Calculated properties

Calculations on cubic BiTl [Pm-3m] with GGA-PBEsol yield a lattice constant a of 3.885 Å, a density of 11.71 g/cm³, a mean distance to the nearest neighbour of 3.364 Å, a shortest distance from Bi to its first shell of neighbours of 3.364 Å and a longest distance from Bi to its first shell of neighbours of 3.364 Å. Experimentally, BiTl (Pm-3m) has a = 3.99 Å (CsCl type (B2)).

Calculations on 4H-SiC (started as P63mc (form 2)) with PET-MAD-S 1.6 (machine-learned potential) yield an energy relative to the P3m1 structure of 0.46 meV/atom.

With GGA-PBE, we obtain for monoclinic LuGaO3 [C2/m] a mean distance from the Lu site to its 6 nearest neighbours of 2.223 Å.

Calculations on Mn2CoPtNi12 [I4/mmm] with PET-OMat-S (machine-learned potential) yield a shear modulus (Hill average) of 88.04 GPa, a Young's modulus (Hill average) of 228.1 GPa, an elastic constant C11 of 333.6 GPa, an elastic constant C12 of 78.87 GPa, an elastic constant C13 of 149.6 GPa and an elastic constant C33 of 249.8 GPa.